Computed values

[SOGGA] Lu2Te3 (Fddd), (001) surface, 6.3 Å film (remark: doubtful: it includes the strain energy of another functional's geometry): surface energy γ = 0.5 J m⁻²
[DFT-PBEsol] mercury zinc sulfide (HgZnS2) (R3m, no. 160), neutral antisite Hg on the Zn sublattice, 28 atoms per supercell, pure elements as reference: defect formation energy = 1.2 eV